formula	symmetry	case	theory	remark	result
BaPbOS	R3m	-2% uniaxial strain along [0001]	RPBE	doubtful	harmonic mean of the directional hole effective masses 0.836 m0
ordered GeSe₀.₇₅S₀.₂₅	P1̄, No. 2	-	r2SCAN	-	harmonic mean of the directional hole effective masses 0.387 m0
CsAgPb₂Br₆	P4/mmm, No. 123	-	PBEsol	-	harmonic mean of the directional hole effective masses 0.367 m0
Al₃PAs₂	P3m1, No. 156	-	PBEsol	-	harmonic mean of the directional hole effective masses 0.283 m0
rock-salt SrSe	Fm-3m	-	LDA	-	harmonic mean of the directional hole effective masses 0.389 m0
ZrNBr	Pmmn, No. 59	(001) biaxial strain, ε = -0.8%	r²SCAN+D3(BJ)	-	harmonic mean of the directional hole effective masses 0.784 m0; E_strained − E_unstrained 1.871 meV/atom; mean in-plane normal stress in the tension-positive convention -1.662 GPa
LaYIn₂O₆	P3m1, No. 156	-	PBEsol	-	harmonic mean of the directional hole effective masses 4.825 m0
SrCaPbTiO₆	I4̄, No. 82	-	r2SCAN	doubtful	harmonic mean of the directional hole effective masses 1.741 m0